Simulation summary

A surface Ru atom (bonded to 9 Ru, and to I of the adsorbate; level with the adsorbate-free surface's top heavy atom; one of 3 alike) beside reacted HI (split into I (on Ru) and H (on Ru)) on uncovered (0001) face of ruthenium (coverage 0.99 per nm²) was studied in r²SCAN ΔSCF on r²SCAN+rVV10 geometries (remark: its lab check passed, but had no case like this; other products may be lower), where its core-level Ru 3d5/2 binding energy (from the Fermi level, calibrated to one measured line) equals 279.70 eV, its core-level Ru 3d5/2 binding-energy shift (relative to the substrate's own line) equals -0.30 eV, its initial-state part of the Ru 3d5/2 shift (relative to the substrate's own line) equals -0.26 eV and its final-state (screening) part of the Ru 3d5/2 shift (relative to the substrate's own line) equals -0.04 eV.